At the revTPSS level, Ti2SnO6 (P-31m) shows a formation energy of -2.55 eV per atom. At the r²SCAN level, rhombohedral RbTlPb2Cl6 (R3) shows a lowest optical phonon at the zone centre (negative if imaginary) of 38.35 cm⁻¹. At the PBEsol level, trigonal YAgS2 (P3m1) shows a long-wavelength refractive index (mean over directions) of 2.733 and a birefringence (extraordinary less ordinary index) of -0.027. According to B3PW91, tetragonal Mg3ZnO4 (I-42m) has a calculated band gap of 4.78 eV.